{"formula": "chalcopyrite As2MgSn", "case": "temperature: 300", "xc": "r2SCAN", "lattice thermal conductivity in its best direction at 300 K by the Boltzmann equation in r2SCAN [W/(m K)]": 14.45, "mean lattice thermal conductivity with one isotope of each element at 300 K by the Boltzmann equation in r2SCAN [W/(m K)]": 14.25, "share of the heat-carrying phonons' scattering that is by four-phonon collisions at 300 K by the Boltzmann equation in r2SCAN [%]": 10.0, "free path beyond which half of the heat is carried at 300 K by the Boltzmann equation in r2SCAN [nm]": 297.8, "lattice thermal conductivity along a at 300 K by the Boltzmann equation in r2SCAN [W/(m K)]": 13.72, "lattice thermal conductivity along b at 300 K by the Boltzmann equation in r2SCAN [W/(m K)]": 13.72}
{"formula": "tetragonal LiSb3Zr2", "sg": "P-4m2", "case": "(111) surface", "xc": "r2SCAN+rVV10", "work function [eV]": 4.15}
{"formula": "Zr8Sn", "sg": "Cmcm", "xc": "r2SCAN", "formation energy [eV per atom]": -0.15}
{"formula": "SnF3", "sg": "Fm-3m", "xc": "HSE06", "calculated band gap [eV]": 4.32}
{"formula": "orthorhombic Cd2Se3Zn", "sg": "Imm2", "xc": "phonons at Γ and the response to a field (r2SCAN+rVV10)", "static permittivity, as AMSET was given it": 9.8, "polar phonon's effective energy [meV]": 27}
{"formula": "orthorhombic CuGe4Y2", "sg": "Amm2", "xc": "r2SCAN+rVV10", "volume [Å³ per atom]": 19.4}
{"formula": "Ni2AlGe3", "sg": "C2221", "xc": "PBEsol", "magnetic moment [μB per atom]": 0.00}
{"formula": "titanite-type CaGe2O5", "sg": "C2/c", "xc": "r2SCANh", "remark": "without LO-TO splitting", "highest zone-center phonon [cm⁻¹]": 896}